Calculated properties

AgCoSn8 (space group C222) by MACE-MPA-0 (machine-learned potential) → bulk modulus 52 GPa
MgPbSSe (space group R3m) by PET-OMAD-S (machine-learned potential) → bulk modulus 59 GPa
W2MoS9 (space group Cmmm) by PET-OMAD-S (machine-learned potential) → bulk modulus 74 GPa
NbO4Ru (space group Cmmm) by MACE-MPA-0 (machine-learned potential) → bulk modulus 203 GPa
antiperovskite AlCCo3 by MACE-MPA-0 (machine-learned potential) → bulk modulus 217 GPa
CN2Nb2Ti (space group P-6m2) by PET-OMat-S (machine-learned potential) → bulk modulus 273 GPa
CdSb2Si (space group P4/mmm) by PBE → bulk modulus 38 GPa
AlAs3Ga2 (space group I-4m2) by PET-OMAD-S+D3(BJ) (machine-learned potential) → bulk modulus 70 GPa